Simulation summary

Task: estimate the ωB97X-D3(BJ) result for an intermediate of the gas-phase ligand exchange WOF4 + AlCl3 → WOClF3 + AlCl2F (singlet, with both the old and the new bonds).
Answer: W–F distance (bond broken in the reaction) 2.22 Å, W-F Mayer bond order (bond broken by the reaction) 0.27, Al–Cl distance (bond broken in the reaction) 2.29 Å, Al-Cl Mayer bond order (bond broken by the reaction) 0.63, tungsten–chlorine distance for the bond that the reaction forms 2.46 Å and tungsten-chlorine bond order from Mayer analysis for the bond that the reaction forms 0.64